Calculated properties

According to DFT (LDA), intermetallic W3ZnCd2Al6 (Fmmm) (remark: doubtful: it includes the strain energy of another functional's geometry) has an enthalpy of mixing ΔH_mix from the I4/mmm end members WZnAl2 and WCdAl2 of 10.71 meV/atom.